{"compound": "wurtzite ZnS alloyed with Cd at 16.7% of the cation sites", "system": "σ = 0, single SQS configuration, Zn40Cd8S48", "method": "hybrid DFT (HSE06)", "remark": "not checked against measurements", "low-frequency dielectric constant for E ⊥ c, clamped cell": 8.24, "ε_33^S (static)": 8.78, "optical dielectric constant normal to the c-axis": 5.09, "high-frequency relative permittivity ε_∞ along c": 5.18}
{"compound": "wurtzite ZnO doped with Zr (2.08% of cation sites), charge-compensated by cation vacancies (2.08% of cation sites)", "system": "σ = 0, single SQS configuration, Zn46ZrO48", "method": "DFT (LDA)", "remark": "not checked against measurements", "low-frequency dielectric constant for E ⊥ c, clamped cell": 9.48, "ε_33^S (static)": 11.59}